Task: estimate the r2SCAN+D3(BJ) result for monoclinic W₄SSe₆Te [Cm, No. 8] (-1.5% biaxial strain in the (100) plane) (remark: doubtful).
Answer: CBM effective mass 0.47 m_e